With r2SCAN on HSE06 geometries, we obtain for a B–Ga defect pair (B_{C}–Ga_{Si}) in 4H-silicon carbide (P63mc, no. 186) (4H polytype, charge -1, spin 1/2, on the hexagonal site of Si and the quasi-cubic site of C, about Cs symmetry, nucleus: C with 4 Si at 1.88 to 1.90 Å, 2.99 Å from the atom with the most spin) (remark: in a test radical the isotropic part was over 25% off the all-electron value) an isotropic ¹³C hyperfine coupling constant of 15.4 MHz and a b(¹³C) (where A∥ = a + 2b) of 3.79 MHz.
Calculations on an In atom (bonded to 6 O; 3.12 Å from the defect) at an O vacancy holding two H (charge +2; as one H on metal and a hydroxyl; the missing O was bonded to 2 In and 2 Ga; nearest metals Ga at 1.8 Å, Ga at 1.9 Å, In at 2.7 Å, In at 3.2 Å and Ga at 3.5 Å) in amorphous In-Ga oxide (In:Ga = 2:1) with LAK on r2SCAN geometries (remark: such values missed their lab check, which had only other elements; a learned potential made the glass; includes a lasting rearrangement of the glass) yield a ¹¹⁵In quadrupolar coupling constant C_Q of -316 MHz.
With optB88-vdW//rev-vdW-DF2, we obtain for Ru(C2H5)Cp(CO)2 adsorbed on Ru(10-15) precovered with 1.8 (Cp) per nm² (in-plane cell area 1.69 nm²) (remark: the same calculation in rev-vdW-DF2 missed its lab check on clean surfaces) an E_ad (negative = bound) of -3.19 eV.
Calculations on an O atom (neighbours Zn at 1.92 Å (which has 4 O), Zn at 1.98 Å (5 O), In at 2.07 Å (6 O)) in amorphous indium zinc oxide with an atomic In:Zn ratio of 1:2 (melt-quench model no. 3, without defects, 1 eV smearing, energy calibration from the experimental ZnO peak position) with LAK with a full core hole on r2SCAN geometries (remark: such values missed their lab check; a learned potential made the glass) yield an O K-edge XANES onset energy at σ = 0.25 Mb of 531.62 eV, an O K-edge XAS centroid (528–548 eV) of 538.44 eV, an O K-edge XAS peak position (1st of 3 peaks) of 533.4 eV, a photon energy of O K-edge absorption peak 2 of 3 of 538.9 eV and an O K-edge absorption peak energy (3rd of 3 peaks) of 544.3 eV.
With r2SCAN ΔSCF, we obtain for an O atom (neighbours In at 2.14 Å (which has 4 O), In at 2.14 Å (4 O), In at 2.17 Å (6 O), Zn at 2.19 Å (4 O); 1.96 Å from the defect) at an O vacancy holding one H (charge -1; as H on metal; the missing O was bonded to 3 In and 1 Zn; nearest metals In at 2.0 Å, Zn at 2.2 Å, In at 2.3 Å, In at 2.3 Å and Ga at 3.0 Å) in amorphous 3:1:1 indium-gallium-zinc oxide (remark: not checked against measurements; a learned potential made the glass; it may ionize in a larger cell; metals trap two of the electrons, and in HSE06 such forms are almost never as stable as charge +1; includes a lasting rearrangement of the glass; without the cell's charged background, about 0.2 eV higher per unit of positive charge) an O 1s BE shift vs. mean O BE of the defect-free film of -0.31 eV.
With r2SCAN with semicore states, we obtain for an O atom (bonded to 2 Ga and 1 Zn at 1.87 to 2.04 Å) in amorphous gallium zinc oxide with an atomic Ga:Zn ratio of 1:2 (sample 3, generated by quenching, no defect introduced) (remark: such values missed their lab check; a learned potential made the glass) an oxygen-17 quadrupolar coupling C_Q of 4.58 MHz.
With LAK on r2SCAN geometries, we obtain for a hydroxyl's H at interstitial H (charge +1) in amorphous gallium zinc oxide with an atomic Ga:Zn ratio of 1:1 (remark: such values missed their lab check, which had only other elements; a learned potential made the glass; some sites include a lasting rearrangement of the glass) a ²H C_Q magnitude (mean of the 9 sites on O bonded to 1 Ga and 2 Zn) of 0.211 MHz and a ⟨abs(C_Q)⟩ of ²H over 5 sites whose O is bonded to 3 Zn of 0.269 MHz.
With PBE0-D3(BJ)/SMD//B3LYP-D4, we obtain for the wet-etch step in which H3PO4 in water breaks the Si-O bond of the SiO2 cluster model Si(OH)3-OSi(OH)3 (associative pathway, 2 additional explicit waters, etchant concentration 1 mol/L) (remark: this method missed its lab check) a Gibbs free energy of association of the separated reactants into the reactant complex at 25 °C of -7.1 kJ mol⁻¹, a first transition-state free energy referenced to the reactants at infinite separation (silicon–oxygen bond formation, 25 °C) of 40.8 kJ mol⁻¹, a free energy of intermediate 1 (adduct) at 25 °C with respect to the separated reactants of 36.5 kJ mol⁻¹, a relative free energy of the second transition structure (H transfer) at 25 °C, with the sum of the isolated reactants set to zero of 59.4 kJ mol⁻¹, a ΔG(IM2) relative to isolated reactants (adduct, T = 25 °C) of 52.5 kJ mol⁻¹ and a G(TS3, Si-O breaking) − ΣG(isolated reactants) at 25 °C of 72.8 kJ mol⁻¹.
With rev-vdW-DF2, we obtain for diffusion of the pair of substitutional S and a vacancy on Al sites along the coincidence interface of Al3Sc(111) with two sheets of graphene (graphene strained by 1.8% and 1.8% to fit a 3:16 surface-cell match at 30° rotation) (remark: the same calculation in r2SCAN missed its lab check; an idealized interface) a ΔE_seg (reference: same defect in bulk Al3Sc, negative = segregation favored) of -1.72 eV.
With RPBE, we obtain for pentatungsten trisilicide (I4/mcm, no. 140) (W5Si3-type, (010)[001] shear, other stress components relaxed) (remark: the same calculation in r2SCAN missed its lab check) a theoretical shear strength at the first true-stress peak of 15.9 GPa.
Calculations on one HF molecule in bond-switch-generated a-SiO2 of normal density (lowest-energy site in one cell, centered 2.63 Å from the nearest atom of the pristine glass, shortest contact H–O 1.70 Å) with r2SCAN on r2SCAN+rVV10 geometries (remark: not checked against measurements; the glass is a bond-switching model) yield a dissolution energy (referenced to the free gas, negative if favorable) of -0.45 eV.
Calculations on polar orthorhombic (Pca21) Hf0.5Zr0.5O2 with Ca on 6.25% of the cation sites and compensating vacancies on 3.12% of the O sites ((111) film at +2% biaxial strain, one quasi-random Hf15Zr15Ca2O62 cell, uniform polarization reversal with the polar and spacer layers swapping roles) with r2SCAN+rVV10 (remark: not checked against measurements) yield a transition-state energy for polarization switching, relative to the initial polar state of 35.4 meV per formula unit, a relative energy of the reversed state (initial state = 0, dopants not redistributed) of 28.9 meV per formula unit, a spontaneous polarization P_s (half the switched charge along c) of 38.1 μC/cm² and an out-of-plane spontaneous polarisation of 21.5 μC/cm².
With DFT (r2SCAN), we obtain for an O atom (bonded to 1 Ga and 2 Zn; 2.35 Å from the defect) at an O vacancy holding two H (charge 0; as two H on metals; the missing O was bonded to 2 Ga and 2 Zn; nearest metals Zn at 1.7 Å, Ga at 2.0 Å, Ga at 2.2 Å, Zn at 2.4 Å and Zn at 3.5 Å) in amorphous gallium zinc oxide with an atomic Ga:Zn ratio of 2:1 (remark: not checked against measurements; a learned potential made the glass; with the core hole its sign may differ) an O 1s binding energy shift in the initial-state approximation, relative to the O mean in the pristine film of -0.21 eV and an O 1s BE shift (initial state only, same atom, defective minus pristine) of 0.38 eV.
With B3LYP-D4/C-PCM with 12 explicit outer waters, we obtain for [Zr(C2H3O2)(OH)2(H2O)5]⁺ in aqueous solution (dodecahedral, singlet, ligand bound by 1 carboxyl O; ligand, in any protonation state: acetate) an avg. d(Zr–O_carboxyl) of 2.159 Å, an average Zr–O distance to the hydroxo ligands of 2.083 Å, a d_avg(Zr–OH₂) of 2.331 Å, a number of solute–outer water hydrogen bonds with the solute as donor of 10 and a hydrogen-bond number N_HB (donor: outer waters, acceptor: solute) of 5.
With PBEsol on r2SCAN geometries, we obtain for a Cr substitutional in tantalum metal (Im-3m, no. 229) (remark: not checked against measurements) a solution energy of Cr relative to bulk Cr of 0.45 eV.
With harmonic transition-state theory on rev-vdW-DF2, we obtain for the surface reaction SiHCl3* → SiCl3* + H* over MnP-structured RhSi(011), Si-terminated, axes b < a < c, with a preadsorbed F density of 10.1 per nm² (in-plane cell area 1.58 nm²) (remark: this method missed its lab check on clean surfaces' barriers; the surface itself rearranges; the layer rearranges into a lower form than its reference; the layer has a lower arrangement that the search missed; counts from the reactant's rearranged layer; the top may be too high, as its layer is in a higher form than the reactant's; may include a further rebuilding of the surface; may be too fast, as any rise to the separated fragments isn't counted) a base-10 logarithm of the forward reaction rate constant in s⁻¹ at 200 °C of 5.2, a base-10 logarithm of the forward reaction rate constant in s⁻¹ at 300 °C of 6.3 and a base-10 logarithm of the forward reaction rate constant in s⁻¹ at 400 °C of 7.1.
Calculations on a Ga–Ga defect pair (Ga_{Mg}–Ga_{Mg}) in magnesia (charge +1, spin 1/2, about C2v symmetry, nucleus: Mg with 6 O at 2.05 to 2.13 Å, 4.32 Å from the atom with the most spin, mean of 2 alike) with PBEsol on HSE06 geometries (remark: this charge is never the stable one; the isotropic part lacks core polarization) yield an isotropic HFCC of magnesium-25 of -8.27 MHz and an anisotropic ²⁵Mg hyperfine coupling constant b (A∥ = a + 2b) of -0.24 MHz.
Calculations on C at the Si site near the interface of nitrided SiO2 over 4H-SiC(11-20) (on the 4H-SiC side, 3.7 Å from interface 1, site with 4 C nearest neighbors) with hybrid DFT (HSE06) (remark: one site in one model; this method missed its lab check; includes rebonding) yield a Franck–Condon level for +1 → 0 above the valence band top of 4H-SiC of 1.38 eV, a relaxation energy after the vertical transition from charge +1 to 0 of 1.27 eV and a mass-weighted structural difference between the equilibrium geometries in charge states +1 and 0 of 4.5 amu^½ Å.
Calculations on polar orthorhombic (Pca21) HfO2 with Mg on 3.12% of the cation sites and Mo on 3.12% of the cation sites (stress-free, one quasi-random Hf30MgMoO64 cell, uniform polarization reversal with oxygen crossing the cation planes, through Pbcm) with DFT (LDA) (remark: not checked against measurements) yield a transition-state energy for polarization switching, relative to the initial polar state of 156.8 meV per formula unit, a relative energy of the reversed state (initial state = 0, dopants not redistributed) of -0.5 meV per formula unit and a spontaneous polarization P_s (half the switched charge along c) of 68.1 μC/cm².
With DFT (r2SCAN), we obtain for a Ga atom (neighbours O at 1.81, 1.87, 1.93, 2.03 and 2.05 Å; nearest metal Ga at 2.88 Å; 2.51 Å from the defect) at interstitial H (charge +1; as a hydroxyl; nearest metals Ga at 2.5 Å, Ga at 2.5 Å, Ga at 2.8 Å, Ga at 2.8 Å and In at 3.0 Å) in amorphous 1:4:1 indium-gallium-zinc oxide (remark: not checked against measurements; a learned potential made the glass; without the cell's charged background, about 0.2 eV higher per unit of positive charge; with the core hole its sign may differ) a Ga 1s binding energy shift in the initial-state approximation, relative to the Ga mean in the pristine film of -0.28 eV and a Ga 1s BE shift (initial state only, same atom, defective minus pristine) of 0.17 eV.
Calculations on the reaction Ni(tmeda)Cl2* → Ni(CH3N(CH2)CH2CH2N(CH3)CH3)Cl2* + H* on Al/Ni-terminated NiAl(110) precovered with 21.9 Ni per nm² (1.64 nm² cell, tmeda: tetramethylethylenediamine) with rev-vdW-DF2 (remark: the program warned about an electronic state) yield a r(C···H) of the scissile bond in the transition structure of 1.51 Å, an imaginary frequency of the transition state (magnitude, rigid slab) of 732 cm^-1, a Bader charge on the adsorbate in the transition state (net) of -0.16 e and a zero-point energy correction to the forward activation energy of -0.18 eV.
With DD-PBE0 on HSE06 geometries, we obtain for Sc on Al's site next to interstitial H in wurtzite AlN (P63mc) (charge 0, spin 1/2, about Cs symmetry, nucleus: N with 4 Al at 1.89 to 1.93 Å and 1 H at 2.09 Å, 2.09 Å from the atom with the most spin, mean of 2 alike) (remark: this charge is never the stable one) an isotropic ¹⁴N hfcc of 12.0 MHz, a ¹⁴N anisotropic hyperfine constant b (A∥ = a + 2b) of 3.80 MHz, a C_Q(¹⁴N) of 0.24 MHz and an atomic spin population (Voronoi partitioning) of 0.068 electrons.
Calculations on an interfacial As-vacancy–F complex in the coherently strained In0.5Ga0.5As/InP(001) heterostructure (within In0.5Ga0.5As, 0.8 Å from interface no. 1) with HISS (remark: one site in one model; shallow levels aren't counted; its depth differs with its charge) yield a stable charge state q at E_F = E_V (In0.5Ga0.5As) of 2 e and a charge state with the lowest formation energy for E_F at the CBM of In0.5Ga0.5As of 0.00 e.
With RPBE at r2SCAN's lattice, we obtain for Mg on Ga's site next to O on As's site in zinc-blende GaAs (F-43m) (charge -2, Cs symmetry, local vibrational mode: the 2nd highest of 3, shared by the defect's O and Mg) a harmonic frequency calculated in the 64-atom host supercell with one k-point of 485 cm^-1.